Simulation summary

According to r²SCAN on HSE06 geometries, Pd on Ge's site in rutile GeO2 (P42/mnm) (charge -1, spin 1/2, about C2h symmetry, nucleus: Ge with 6 O at 1.80 to 1.92 Å, 3.47 Å from the atom with the most spin, mean of 4 alike) has a ⁷³Ge quadrupolar coupling constant of 34.4 MHz and a spin density integrated over the atom's Voronoi cell of 0.004 electrons.